orthorhombic Br3 K1 Pd1 [Pnma] was studied in r2SCAN+rVV10, where its magnetization M equals 0.00 μ_B/atom. orthorhombic Cl6 Fe1 Li1 Ni1 [Pnn2] (transition: Néel) was studied in r2SCAN+U fit to orders, mean field, where its mean-field Néel temperature T_N from energy mapping equals 211 K. tetragonal Ca1 Fe2 O4 Sr1 [I-42m] (start: r²SCAN) was studied in spin-polarised G0W0 from r2SCAN, where its energy of the lowest unoccupied d state above the CBM (G0W0 from r2SCAN) equals 1.15 eV. Within PBE, Y2ScVO6 [P21/c] is found to have a calculated band gap of 0.10 eV. Within PBE, cubic Sb3 Ti13 [Fm-3] is found to have a magnetization M of 0.00 μ_B/atom. Within PBE, monoclinic Au3 Bi1 Cs6 [C2/m] is found to have a mean atomic volume of 68.5 Å³/atom. AuI [P42/ncm] was studied in r2SCAN+D3, where its calculated band gap equals 1.71 eV. Within DD-r2SCANH with spin-orbit coupling, rhombohedral Mg1 O6 Po1 Sr2 [R-3] is found to have a calculated band gap of 3.80 eV.